DFT results

Q: What does r²SCAN give for CsRb2CdF5 in Immm (-2.25% biaxial strain in the (100) plane)?
A: The atomic volume is 20 Å³/atom.

Q: What does PET-OMat-S (machine-learned potential) give for LaCoSn6 in P4/mmm?
A: The atomic volume is 27 Å³/atom.